DFT results

Crystal & Space group & System & Theory & Remark & Result \\
\hline
Ta5Mo3(110) slab & P4/mmm & d_slab = 6.8 Å & GGA-PBEsol & - & electronic density of states near the Fermi level (within about 0.2 eV) 0.950 states/eV per atom \\
BaYIn2 & P4/mmm & - & GAM & - & electronic density of states near the Fermi level (within about 0.2 eV) 0.701 states/eV per atom; average Fermi velocity 4.126 10⁵ m/s \\
Sc4FeBi & C2/c & (001) surface, 5.2 Å film & r²SCAN & - & electronic density of states near the Fermi level (within about 0.2 eV) 0.668 states/eV per atom \\
Ta & Im-3m & (001) surface, 14.8 Å film & r2SCAN+SOC & - & electronic density of states near the Fermi level (within about 0.2 eV) 0.981 states/eV per atom \\
Au2Al & Fm-3m & (110) surface, 8.5 Å film & HSE03 & - & electronic density of states near the Fermi level (within about 0.2 eV) 0.318 states/eV per atom \\
CoNi3 & P-6m2 & (11-20) surface, 3.7 Å film & HSEsol & doubtful: the cells may be in different spin or electronic states, so their differences needn't come from the stated change & electronic density of states near the Fermi level (within about 0.2 eV) 0.204 states/eV per atom; spin polarization near the Fermi level 20.05 %; maximum local spin moment 2.258 Bohr magnetons \\
AgSb3(11-20) slab & R-3m & d_slab = 12.6 Å & HSE & doubtful: the cell's symmetry or starting geometry may have kept it from a lower structure & electronic density of states near the Fermi level (within about 0.2 eV) 0.509 states/eV per atom \\
Y2Pt6Al & - & (001) surface slab, with a thickness of about 12 Å, orientation given in the ordered crystal's own axes & GGA-PBEsol & - & electronic density of states near the Fermi level (within about 0.2 eV) 0.457 states/eV per atom \\
Ag2CrO2 & P-3m1 & (10-10) surface, 5.0 Å film & HSE & - & electronic density of states near the Fermi level (within about 0.2 eV) 0.198 states/eV per atom; spin polarization near the Fermi level 58.46 %; maximum local spin moment 2.470 Bohr magnetons \\
Y2RhAl4Ge2(100) slab & I4/mmm & d_slab = 8.3 Å & WC & - & electronic density of states near the Fermi level (within about 0.2 eV) 0.518 states/eV per atom \\
Ta2CSeTe & P3m1 & free-standing 2D crystal, 1 ML & rev-vdW-DF2 & - & electronic density of states near the Fermi level (within about 0.2 eV) 0.190 states/eV per atom \\
TaNb11 & - & (001) film, about 15 Å thick & HSE & - & electronic density of states near the Fermi level (within about 0.2 eV) 0.754 states/eV per atom \\
Pu2Pt2In(100) slab & P4/mbm & d_slab = 11.3 Å & r²SCAN & not the ground state & electronic density of states near the Fermi level (within about 0.2 eV) 1.092 states/eV per atom; spin polarization near the Fermi level 56.17 %; maximum local spin moment 5.382 Bohr magnetons \\
CaY3(10-10) slab & P6_3/mmc & d_slab = 12.6 Å & GGA-PBEsol & - & electronic density of states near the Fermi level (within about 0.2 eV) 1.979 states/eV per atom \\
TaIr2Ga & I4/mmm & - & r2SCAN-L & - & electronic density of states near the Fermi level (within about 0.2 eV) 0.245 states/eV per atom; average Fermi velocity 3.993 10⁵ m/s \\
Sc3Hf2N4(001) slab & C2/m & d_slab = 20.2 Å & GGA-PBEsol & - & electronic density of states near the Fermi level (within about 0.2 eV) 0.415 states/eV per atom \\
W4C3 & R-3m & - & TM & - & electronic density of states near the Fermi level (within about 0.2 eV) 0.461 states/eV per atom \\
FeIr3Zn2(010) slab & Cmmm & d_slab = 19.0 Å & HSE & - & electronic density of states near the Fermi level (within about 0.2 eV) 0.296 states/eV per atom; spin polarization near the Fermi level 2.53 %; maximum local spin moment 3.694 Bohr magnetons \\
D022 niobium trialuminide & I4/mmm & - & vdW-DF-cx & - & electronic density of states near the Fermi level (within about 0.2 eV) 0.156 states/eV per atom; average Fermi velocity 2.879 10⁵ m/s \\
Ti2NbCo3(001) slab & Imma & d_slab = 17.6 Å & MS-PBEl & - & electronic density of states near the Fermi level (within about 0.2 eV) 0.760 states/eV per atom \\
V4CrIr5(110) slab & P4/mmm & d_slab = 7.6 Å & HSE & - & electronic density of states near the Fermi level (within about 0.2 eV) 0.766 states/eV per atom \\
SrAuP & I-4m2 & - & TASK & - & electronic density of states near the Fermi level (within about 0.2 eV) 0.058 states/eV per atom \\
Cr5Ir(110) slab & P4/mmm & d_slab = 4.0 Å & r²SCAN & doubtful & electronic density of states near the Fermi level (within about 0.2 eV) 0.829 states/eV per atom; spin polarization near the Fermi level 49.46 %; maximum local spin moment 2.864 Bohr magnetons \\
TiIrGe(010) slab & Pnma & d_slab = 5.9 Å & GGA-PBEsol & - & electronic density of states near the Fermi level (within about 0.2 eV) 0.717 states/eV per atom \\
CaAuZn3 & - & (100) surface slab, thickness ≈ 8 Å & GGA-PBEsol & doubtful & electronic density of states near the Fermi level (within about 0.2 eV) 0.485 states/eV per atom \\
MoCo8 & I4/mmm & (001) surface, 5.2 Å film & BEEF-vdW & doubtful & electronic density of states near the Fermi level (within about 0.2 eV) 1.629 states/eV per atom; spin polarization near the Fermi level -69.54 %; maximum local spin moment 1.691 Bohr magnetons \\
Zr2Co2Sn & - & (100) film, about 11 Å thick (on the ordered crystal's own axes), with Mn for the outermost Co & GGA-PBEsol & - & electronic density of states near the Fermi level (within about 0.2 eV) 0.918 states/eV per atom; spin polarization near the Fermi level -7.90 %; maximum local spin moment 3.674 Bohr magnetons \\
TiVFeCo(110) slab & F-43m & d_slab = 8.2 Å & BEEF-vdW & - & electronic density of states near the Fermi level (within about 0.2 eV) 0.961 states/eV per atom; spin polarization near the Fermi level 29.82 %; maximum local spin moment 1.019 Bohr magnetons \\
CaSc4Pd5(110) slab & P4/mmm & d_slab = 4.7 Å & GGA-PBEsol & - & electronic density of states near the Fermi level (within about 0.2 eV) 0.697 states/eV per atom \\
TiZnGa(11-20) slab & P-6m2 & d_slab = 4.2 Å & r2SCAN+SOC & - & electronic density of states near the Fermi level (within about 0.2 eV) 1.179 states/eV per atom \\
IrSn2(311) slab & Fm-3m & d_slab = 7.7 Å & HSEsol & - & electronic density of states near the Fermi level (within about 0.2 eV) 0.578 states/eV per atom \\
La2Cu3Si(10-10) slab & P6_3/mmc & d_slab = 9.5 Å & vdW-DF-cx & - & electronic density of states near the Fermi level (within about 0.2 eV) 0.627 states/eV per atom \\